DFT results

Crystal, Space group, Functional, Result
CaMgCu2, R-3m, r2SCAN meta-GGA, Ca 3d partial density of states at the Fermi level per eV per Ca atom 0.46; Cu 3d partial density of states at the Fermi level per eV per Cu atom 0.056
CuPdNb, "P-6m2, #187", r2SCAN meta-GGA, Nb 4d partial density of states at the Fermi level per eV per Nb atom 1.42; Pd 4d partial density of states at the Fermi level per eV per Pd atom 0.38; Cu 3d partial density of states at the Fermi level per eV per Cu atom 0.12
Au3PdCa4, "Pmm2, #25", r2SCAN meta-GGA, Ca 3d partial density of states at the Fermi level per eV per Ca atom 0.35; Pd 4d partial density of states at the Fermi level per eV per Pd atom 0.090; Au 5d partial density of states at the Fermi level per eV per Au atom 0.033
Zn2PtLaGe, "Imm2, #44", r2SCAN meta-GGA, La 5d partial density of states at the Fermi level per eV per La atom 0.96; La 4f partial density of states at the Fermi level per eV per La atom 0.084; Pt 5d partial density of states at the Fermi level per eV per Pt atom 0.29; Zn 3d partial density of states at the Fermi level per eV per Zn atom 0.014; Ge 4s partial density of states at the Fermi level per eV per Ge atom 0.045; Ge 4p partial density of states at the Fermi level per eV per Ge atom 0.37